At the SevenNet-l3i5 (machine-learned potential) level, Ag$_{6}$YEr (#166) shows a stiffness matrix element C11 of 94.80 GPa, a stiffness matrix element C12 of 64.68 GPa, a stiffness matrix element C13 of 60.59 GPa, a stiffness matrix element C33 of 86.80 GPa and a stiffness matrix element C44 of 5.45 GPa. According to PET-OMat-S (machine-learned potential), TiCe (#166) has a stiffness matrix element C11 of 102.2 GPa, a stiffness matrix element C12 of 13.13 GPa, a stiffness matrix element C13 of 53.30 GPa, a stiffness matrix element C33 of 90.33 GPa and a stiffness matrix element C44 of 3.28 GPa. According to DFT-PBE, beta-RuTa (remark: doubtful: the cell is unstable against strain in DFT) has a stiffness matrix element C11 of 120.7 GPa, a stiffness matrix element C12 of 317.0 GPa and a stiffness matrix element C44 of 81.60 GPa. According to SevenNet-l3i5 (machine-learned potential), Ni6HgSn (R-3m) has a stiffness matrix element C11 of 226.1 GPa, a stiffness matrix element C12 of 126.6 GPa, a stiffness matrix element C13 of 94.57 GPa, a stiffness matrix element C33 of 235.8 GPa and a stiffness matrix element C44 of 20.33 GPa. At the MACE-MPA-0 (machine-learned potential) level, W$_{2}$Hf$_{4}$BN (#164) shows a stiffness matrix element C11 of 165.0 GPa, a stiffness matrix element C12 of 184.8 GPa, a stiffness matrix element C13 of 127.2 GPa, a stiffness matrix element C33 of 258.2 GPa and a stiffness matrix element C44 of 33.59 GPa. At the SevenNet-l3i5 (machine-learned potential) level, Zn$_{2}$Na$_{2}$CS (#99) shows a stiffness matrix element C11 of 45.85 GPa, a stiffness matrix element C12 of 76.18 GPa, a stiffness matrix element C13 of 10.21 GPa, a stiffness matrix element C33 of 52.36 GPa and a stiffness matrix element C44 of -12.39 GPa. According to MACE-MPA-0+D3(BJ) (machine-learned potential), TaBiC$_{2}$ (#160) (remark: doubtful: it relaxed to a cell whose proportions differ from the given one's by over 8%) has a stiffness matrix element C11 of 176.0 GPa, a stiffness matrix element C12 of 101.7 GPa, a stiffness matrix element C13 of 84.71 GPa, a stiffness matrix element C33 of 187.0 GPa and a stiffness matrix element C44 of -9.77 GPa. At the PET-OMat-S (machine-learned potential) level, TaGe (#216) (remark: doubtful: the cell is unstable against strain in DFT) shows a stiffness matrix element C11 of 89.62 GPa, a stiffness matrix element C12 of 88.96 GPa and a stiffness matrix element C44 of -15.79 GPa. At the SevenNet-0 (machine-learned potential) level, PdCoRu$_{2}$Si$_{8}$ (#166) shows a stiffness matrix element C11 of 146.9 GPa, a stiffness matrix element C12 of 147.3 GPa, a stiffness matrix element C13 of 155.4 GPa, a stiffness matrix element C33 of 215.3 GPa and a stiffness matrix element C44 of 13.42 GPa. At the CHGNet 0.3.0 (machine-learned potential) level, titanium(III) nitride (#225) (constrained to the HfN lattice) shows a stiffness matrix element C11 of 94.44 GPa, a stiffness matrix element C12 of 170.9 GPa and a stiffness matrix element C44 of 60.13 GPa. At the EAM (force field) level, CuTa (#221) shows a stiffness matrix element C11 of 157.0 GPa, a stiffness matrix element C12 of 160.9 GPa and a stiffness matrix element C44 of 98.40 GPa. At the PET-OMAD-S (machine-learned potential) level, WTeReSe$_{9}$ (#156) shows a stiffness matrix element C11 of -14.03 GPa, a stiffness matrix element C12 of 160.6 GPa, a stiffness matrix element C13 of 17.21 GPa, a stiffness matrix element C33 of 42.61 GPa and a stiffness matrix element C44 of 17.41 GPa. At the PET-OMat-S (machine-learned potential) level, ZnGeSi2P4 (I-4) shows a stiffness matrix element C11 of 104.4 GPa, a stiffness matrix element C12 of 59.32 GPa, a stiffness matrix element C13 of 46.93 GPa, a stiffness matrix element C33 of 50.80 GPa and a stiffness matrix element C44 of 12.93 GPa. At the PET-OMat-S (machine-learned potential) level, ScLi$_{6}$La (#166) shows a stiffness matrix element C11 of 27.30 GPa, a stiffness matrix element C12 of 19.91 GPa, a stiffness matrix element C13 of 15.83 GPa, a stiffness matrix element C33 of 28.82 GPa and a stiffness matrix element C44 of 1.84 GPa. At the SevenNet-l3i5 (machine-learned potential) level, SnO2 (P42/nmc) (remark: doubtful: the cell is unstable against strain in DFT) shows a stiffness matrix element C11 of 239.7 GPa, a stiffness matrix element C12 of 243.8 GPa, a stiffness matrix element C13 of 63.33 GPa, a stiffness matrix element C33 of 168.4 GPa and a stiffness matrix element C44 of -41.09 GPa. At the PET-OMat-S (machine-learned potential) level, Al3Sb (I4/mmm) shows a stiffness matrix element C11 of 66.26 GPa, a stiffness matrix element C12 of 74.47 GPa, a stiffness matrix element C13 of 39.44 GPa, a stiffness matrix element C33 of 63.31 GPa and a stiffness matrix element C44 of -1.34 GPa. At the DFT-PBE level, GaYP$_{2}$ (#156) (remark: doubtful: the cell is unstable against strain in DFT) shows a stiffness matrix element C11 of 79.29 GPa, a stiffness matrix element C12 of 36.52 GPa, a stiffness matrix element C13 of 45.33 GPa, a stiffness matrix element C33 of 106.7 GPa and a stiffness matrix element C44 of -0.27 GPa. According to DFT (LDA), AsBN$_{2}$ (#160) (remark: doubtful: the cell is unstable against strain in DFT) has a stiffness matrix element C11 of 520.4 GPa, a stiffness matrix element C12 of 98.46 GPa, a stiffness matrix element C13 of 3.32 GPa, a stiffness matrix element C33 of 27.05 GPa and a stiffness matrix element C44 of -15.13 GPa. At the SevenNet-l3i5 (machine-learned potential) level, Sn$_{2}$SrSb$_{2}$ (#164) shows a stiffness matrix element C11 of 33.50 GPa, a stiffness matrix element C12 of 39.13 GPa, a stiffness matrix element C13 of 16.57 GPa, a stiffness matrix element C33 of 22.38 GPa and a stiffness matrix element C44 of 8.53 GPa. At the SevenNet-l3i5 (machine-learned potential) level, NaLiO2 (P3m1) shows a stiffness matrix element C11 of 89.86 GPa, a stiffness matrix element C12 of 118.9 GPa, a stiffness matrix element C13 of 21.59 GPa, a stiffness matrix element C33 of 84.03 GPa and a stiffness matrix element C44 of 18.43 GPa. At the MACE-MPA-0 (machine-learned potential) level, CuCdSn2O6 (R3) shows a stiffness matrix element C11 of 218.3 GPa, a stiffness matrix element C12 of 139.9 GPa, a stiffness matrix element C13 of 80.27 GPa, a stiffness matrix element C33 of 153.4 GPa and a stiffness matrix element C44 of -12.90 GPa. According to DFT-PBEsol, B2 PdTi (#221) (remark: doubtful: the cell is unstable against strain in DFT) has a stiffness matrix element C11 of 148.1 GPa, a stiffness matrix element C12 of 182.3 GPa and a stiffness matrix element C44 of 51.68 GPa. According to DFT-PBE, titanium(IV) oxide (#137) (remark: doubtful: the cell is unstable against strain in DFT) has a stiffness matrix element C11 of 204.3 GPa, a stiffness matrix element C12 of 356.1 GPa, a stiffness matrix element C13 of 55.27 GPa, a stiffness matrix element C33 of 116.7 GPa and a stiffness matrix element C44 of -136.0 GPa. At the PBE+D3(BJ) level, AgAsNF (#160) (remark: doubtful: the cell is unstable against strain in DFT) shows a stiffness matrix element C11 of -277.4 GPa, a stiffness matrix element C12 of 488.6 GPa, a stiffness matrix element C13 of 65.78 GPa, a stiffness matrix element C33 of 138.3 GPa and a stiffness matrix element C44 of -826.3 GPa.